Calculated properties

Calculations on the gas-phase reaction Mo(NtBu)2(StBu)2 + NH3 → Mo(NtBu)2(NH2)(StBu) + tBuSH with transition-state theory on PBE0-D3(BJ) (remark: not checked against measurements; the barrier from the reactants' complex may be much higher) yield a log10(k′/s⁻¹), with k′ the pseudo-first-order rate constant at 100 Pa co-reactant and 200 °C of -7.4, a log10(k′/s⁻¹), with k′ the pseudo-first-order rate constant at 100 Pa co-reactant and 300 °C of -5.6 and a log10(k′/s⁻¹), with k′ the pseudo-first-order rate constant at 100 Pa co-reactant and 400 °C of -4.4.
Calculations on the gas-phase reaction SiMe(NMe2)3 + H2O → SiMe(NMe2)2(OH) + HNMe2 with transition-state theory on ωB97M-V//PBE0-D3(BJ) (remark: not checked against measurements; the barrier from the reactants' complex may be much higher) yield a log10(k′/s⁻¹), with k′ the pseudo-first-order rate constant at 100 Pa co-reactant and 200 °C of -8.7, a log10(k′/s⁻¹), with k′ the pseudo-first-order rate constant at 100 Pa co-reactant and 300 °C of -6.9 and a log10(k′/s⁻¹), with k′ the pseudo-first-order rate constant at 100 Pa co-reactant and 400 °C of -5.5.